Simulation summary

When the hafnium zirconium nickel silicide HfZr$_2$NiSi$_4$ [Pm, monoclinic] is calculated with MACE-MPA-0 (machine-learned potential) (remark: without LO-TO splitting), the highest optical phonon frequency at Γ is 395 1/cm.

When C$_{10}$H$_4$Br$_2$N$_4$S$_4$ [P2$_1$/c, monoclinic] (under 1 GPa) is calculated with rVV10, the computed lowest direct bandgap is 1.178 eV.

When Zr8Co3Cu [C222] is calculated with PET-OMat-S (machine-learned potential), the V/N is 18.6 Å3/atom.

We ran Stillinger-Weber (force field) on the cadmium mercury zinc telluride Cd$_4$HgZnTe$_6$ [P3m1, trigonal] (+1% [0001] uniaxial strain) and found that its V/N is 33.0 Å3/atom.

When As$_2$PSc$_4$Se [P4/mmm, tetragonal] is calculated with PET-OMat-S (machine-learned potential), the V/N is 20.1 Å3/atom.

We ran DFT-r2SCAN on Fe3Ir [Immm] and found that its total magnetic moment per atom is 2.37 μB/atom.

We ran DFT-r2SCAN on Ta3W2Mo3 [Imm2] and found that its lattice parameter along the a axis is 3.202 Å, its unit-cell edge length b is 4.567 Å, its c lattice constant is 18.09 Å, its density ρ is 15.04 g cm⁻³ and its mean nearest-neighbour (NN) spacing is 2.733 Å.

We ran DFT-PBEsol on Ga6PAs5 [R3] and found that its hole effective mass (harmonic mean over directions) is 0.114 m₀ and its median energy of optical transitions is 3.714 eV.

We ran DFT-PBEsol on the tin platinum oxide SnPtO$_4$ [I4$_1$md, tetragonal] (remark: without LO-TO splitting) and found that its highest optical phonon frequency at Γ is 768 1/cm.

We ran DFT-r2SCAN on the Rh-Zn compound RhZn$_7$ [Fm-3m, cubic] and found that its shear modulus (VRH average) is 40.51 GPa, its modulus of elasticity (Hill average) is 109.5 GPa, its elastic modulus C$_{11}$ is 148.2 GPa, its elastic modulus C$_{12}$ is 109.6 GPa, its elastic modulus C$_{44}$ is 66.17 GPa and its Poisson's ratio (Hill) is 0.351.

We ran B1WC on Cd$_2$Mg$_2$S$_3$Se [Cmm2, orthorhombic] and found that its V/N is 24.2 Å3/atom.

We ran rev-vdW-DF2 on Br$_4$Cl$_2$Sn$_3$ [P-3m1, trigonal] and found that its V/N is 32.7 Å3/atom.